Simulation summary

Task: estimate the transition-state theory on HSE06-D3(BJ)//r2SCAN+rVV10 result for the reaction [C4H9O3P]H* + MoO2Cl2 → [C4H9O3P]MoO2Cl* + HCl at a full inhibitor layer of butylphosphonic acid (bound by BuPO3H2 + OH* → PC4H10O3* + H2O; 3.4 per nm²), less one molecule per cell, on amorphous SiO2 with 4.1 OH/nm² (A = 1.45 nm², P = 10 Pa) (remark: not checked against measurements; a chelated product may be lower; one patch of a glass that a learned potential made; the slab has a lower form; with estimated vibrations).
Answer: log10 of the net rate per site in s⁻¹ at 250 °C, ignoring competing reactions 4.2, log10 of the net rate per site in s⁻¹ at 400 °C, ignoring competing reactions 4.0 and log10 of the net rate per site in s⁻¹ at 550 °C, ignoring competing reactions 3.7